{"compound": "tetragonal BaSc2As2O", "space_group": "P4/mmm", "method": "r²SCAN", "permittivity at 633 nm (ε1)": 8.7, "permittivity at 633 nm (ε2)": 5.2}
{"compound": "tetragonal CeCm4O10", "space_group": "I4/mmm", "method": "r²SCAN", "permittivity at 633 nm (ε1)": 5.3, "permittivity at 633 nm (ε2)": 2.9}
{"compound": "orthorhombic Ta2Ir3B5", "space_group": "Imm2", "method": "r²SCAN", "permittivity at 633 nm (ε1)": 8.4, "permittivity at 633 nm (ε2)": 25}
{"compound": "rhombohedral PtTe", "space_group": "R-3m", "method": "r2SCAN+rVV10", "permittivity at 633 nm (ε1)": -4.0, "permittivity at 633 nm (ε2)": 25}
{"compound": "ScTiCu4ZnGa", "space_group": "P4/mmm", "method": "r²SCAN", "permittivity at 633 nm (ε1)": -0.54, "permittivity at 633 nm (ε2)": 12}
{"compound": "tetragonal Y2Ga9Sn", "space_group": "P4/mmm", "method": "r²SCAN", "permittivity at 633 nm (ε1)": -34, "permittivity at 633 nm (ε2)": 31}
{"compound": "monoclinic La4Ru2Zn3", "space_group": "C2/m", "method": "r²SCAN", "permittivity at 633 nm (ε1)": 1.6, "permittivity at 633 nm (ε2)": 19}
{"compound": "Ag12Ga3Sn", "space_group": "P4/mmm", "method": "r²SCAN", "permittivity at 633 nm (ε1)": -20, "permittivity at 633 nm (ε2)": 5.4}
{"compound": "tetragonal Sr2Pt4Ga3As", "space_group": "P-4m2", "method": "r²SCAN", "permittivity at 633 nm (ε1)": -11, "permittivity at 633 nm (ε2)": 15}
{"compound": "orthorhombic BaYPdTe3", "space_group": "Cmcm", "method": "r2SCAN+rVV10", "permittivity at 633 nm (ε1)": 8.1, "permittivity at 633 nm (ε2)": 3.1}
{"compound": "rhombohedral CaLa3Ir8", "space_group": "R3m", "method": "r²SCAN", "permittivity at 633 nm (ε1)": -13, "permittivity at 633 nm (ε2)": 36}
{"compound": "Ti5Sb3S", "space_group": "P63/mcm", "method": "r²SCAN", "permittivity at 633 nm (ε1)": 0.46, "permittivity at 633 nm (ε2)": 18}
{"compound": "tetragonal Ca2InSn", "space_group": "P4/mmm", "method": "r²SCAN", "permittivity at 633 nm (ε1)": -9.5, "permittivity at 633 nm (ε2)": 12}
{"compound": "orthorhombic BaPtZn4", "space_group": "Pmma", "method": "r²SCAN", "permittivity at 633 nm (ε1)": -8.4, "permittivity at 633 nm (ε2)": 11}
{"compound": "orthorhombic Zr3Pd3ZnIn2", "space_group": "Amm2", "method": "r²SCAN", "permittivity at 633 nm (ε1)": 3.8, "permittivity at 633 nm (ε2)": 26}
{"compound": "tetragonal LaCu2As2", "space_group": "P4/nmm", "method": "r²SCAN", "permittivity at 633 nm (ε1)": 9.3, "permittivity at 633 nm (ε2)": 22}
{"compound": "trigonal LaAu2Ga2Sn", "space_group": "P-3m1", "method": "r²SCAN", "permittivity at 633 nm (ε1)": -11, "permittivity at 633 nm (ε2)": 23}
{"compound": "rhombohedral Mg2Ni3Ga", "space_group": "R-3m", "method": "r²SCAN", "permittivity at 633 nm (ε1)": -10, "permittivity at 633 nm (ε2)": 14}
{"compound": "tetragonal ZrNb4Mn5", "space_group": "P4/mmm", "method": "r²SCAN", "permittivity at 633 nm (ε1)": 3.1, "permittivity at 633 nm (ε2)": 31}
{"compound": "Ca7Ag3N2", "space_group": "Cmmm", "method": "r²SCAN", "permittivity at 633 nm (ε1)": 3.5, "permittivity at 633 nm (ε2)": 5.2}
{"compound": "tetragonal Rh2InSn", "space_group": "I4/mmm", "method": "r²SCAN", "permittivity at 633 nm (ε1)": 2.9, "permittivity at 633 nm (ε2)": 16}
{"compound": "tetragonal CoPt6Zn", "space_group": "P4/mmm", "method": "r²SCAN", "permittivity at 633 nm (ε1)": -17, "permittivity at 633 nm (ε2)": 28}
{"compound": "orthorhombic Y3Zn", "space_group": "Immm", "method": "r²SCAN", "permittivity at 633 nm (ε1)": 1.7, "permittivity at 633 nm (ε2)": 16}
{"compound": "orthorhombic Zr2TiAg2", "space_group": "Cmmm", "method": "r²SCAN", "permittivity at 633 nm (ε1)": -1.4, "permittivity at 633 nm (ε2)": 32}
{"compound": "CaPd2Al", "space_group": "P63/mmc", "method": "r²SCAN", "permittivity at 633 nm (ε1)": -5.9, "permittivity at 633 nm (ε2)": 4.1}
{"compound": "PdGaSn", "space_group": "Pnma", "method": "r²SCAN", "permittivity at 633 nm (ε1)": -8.1, "permittivity at 633 nm (ε2)": 27}
{"compound": "tetragonal MgPt2Zn2", "space_group": "P4/mbm", "method": "r²SCAN", "permittivity at 633 nm (ε1)": -8.8, "permittivity at 633 nm (ε2)": 14}
{"compound": "tetragonal ThCd2Sn", "space_group": "P4/mmm", "method": "r²SCAN", "permittivity at 633 nm (ε1)": -11, "permittivity at 633 nm (ε2)": 16}
{"compound": "tetragonal SrCa2Cu2", "space_group": "P4/mbm", "method": "r²SCAN", "permittivity at 633 nm (ε1)": -9.3, "permittivity at 633 nm (ε2)": 9.7}
{"compound": "rhombohedral Sc4CoCu2Al", "space_group": "R-3m", "method": "r²SCAN", "permittivity at 633 nm (ε1)": 1.0, "permittivity at 633 nm (ε2)": 13}
{"compound": "tetragonal MgHfPt4Zn2", "space_group": "P4/mmm", "method": "r²SCAN", "permittivity at 633 nm (ε1)": -3.0, "permittivity at 633 nm (ε2)": 16}
{"compound": "trigonal CaMgNi2Ge2", "space_group": "P-3m1", "method": "r²SCAN", "permittivity at 633 nm (ε1)": -5.0, "permittivity at 633 nm (ε2)": 12}